Simulation summary

[r²SCAN+U] KNiH9C2O10 (space group P-1, no. 2): average K Bader charge = 0.90 e, average Ni Bader charge = 1.41 e, average H Bader charge = 0.64 e, average C Bader charge = 2.36 e, average O Bader charge = -1.28 e
[r2SCAN meta-GGA] Ti5In2Sb (titanium indium antimonide) (space group I4/mmm, no. 139): average Ti Bader charge = 0.69 e, average In Bader charge = -0.85 e, average Sb Bader charge = -1.76 e